According to r2SCAN, Ti3AgAu2Al3 (111) [#63] has a specific surface energy of 1.3 J m⁻².
According to r2SCAN, Hf2TaW3 [#166] has a magnetic moment per atom of 0.0 Bohr magnetons per atom.
According to r2SCAN, ZnTaN2 [#156] has a density of 10.05 g/cm³, a formation energy with respect to competing phases of 253 meV per atom, an E_coh per atom of 5.37 eV per atom and a density of states at the Fermi level of 0.38 per eV per atom.
According to DD-r2SCANH with spin-orbit coupling, AgBeAlTe3 [#4] has a calculated bandgap energy of 2.5 eV.
At the r2SCAN+rVV10 level, Cs2ZrSnTe4 (010) [#10] shows a specific surface energy of 0.3 J m⁻².
According to r2SCAN, the (11-1) surface plane of CaY7Si3O16(AsO4) [#1] has a specific surface energy of 1.0 J m⁻².
At the r2SCAN level, TiCuAg2 [#59] shows a magnetic moment per atom of 0.0 Bohr magnetons per atom.
At the r2SCAN level, LuScCu4 [#216] shows a volume of 15 Å^3/atom.
According to r2SCAN+rVV10, TlSi9 [#166] (NM calculation) has a volume of 21 Å^3/atom.
According to r2SCAN, Pb2InTe2I (021) [#63] has a specific surface energy of 0.1 J m⁻².
At the band alignment (HSE06, as a correction to r2SCAN+rVV10) level, the (011) surface of SrFe2OS2 [Pmmn] shows a min(CBO, VBO) vs. Si (HSE06) of -0.39 eV, a HSE06 hole barrier Φh from Si at the lowest-energy surface of -0.39 eV and a ΔEc relative to Si (HSE06, lowest-energy surface) of 1.72 eV.
According to r2SCAN, La2CuNbO6 (010) [#14] has an ionization potential (IP) of 4.6 eV.
According to the study of doping limits (r2SCAN, against HSE06's band edges), La2Zn2SbAsO2 [Pmma] has an E_CBM − E_pin for n-type doping of 0.15 eV and a lowest Fermi level attainable by p-type doping, referenced to the VBM of -0.75 eV.
According to r2SCAN, the (001) surface plane of NbAs (niobium arsenide) [#109] has a specific surface energy of 2.1 J m⁻².
At the r2SCAN level, the (10-12) surface of MgPt3B2 [P6222] shows a work function Φ of 4.7 eV.
At the r2SCAN level, Hf(CO3)2 [P21/c] shows a volume of 13 Å^3/atom.
At the r2SCAN level, Li17MnN6 [#71] shows a bulk modulus B0 of 57 GPa.
According to r2SCAN, Li2Hf6Os5Cu2Sb6 (100) [#5] has a specific surface energy of 1.5 J m⁻².
At the r2SCAN+rVV10 level, LiSrSc2Zn6 [R3m] shows a calculated bandgap energy of 0.0 eV.
According to r2SCAN, KTi4GeO2Te2 [#123] has a magnetic moment per atom of 0.0 Bohr magnetons per atom.
At the r2SCAN level, LiCa3ErO5 [Cc] shows a density of 4.74 g/cm³ and a formation energy with respect to competing phases of 32 meV per atom.
At the r2SCAN+rVV10 level, Sr2Ta2O7 (strontium pyrotantalate) [#63] shows a density of 7.07 g/cm³, a formation energy with respect to competing phases of -3 meV per atom and an E_coh per atom of 7.06 eV per atom.
According to the study of adsorption in HSE06+D4 (starting from r2SCAN's structures), Pt8Ge5As3S8 (001) [#1] (remark: on one of two sides that nearly tie) has a HSE06+D4 adsorption energy of hydrogen of -0.37 eV, a HSE06+D4 adsorption energy of sulfur of 0.60 eV and a difference in adsorption energies ΔE_ads(H) − ΔE_ads(S) from D4-corrected HSE06 of -0.97 eV.
At the r2SCAN level, Mn3GaGe4 [#118] (remark: the magnetic order is undecided) shows a largest atom-resolved magnetic moment of 3.26 μB, a saturation magnetic polarisation Js of 0.02 T, a magnitude of the spin polarization at the Fermi level of 8 % and an energy change from FM to the most stable non-FM ordering of -136 meV per magnetic atom.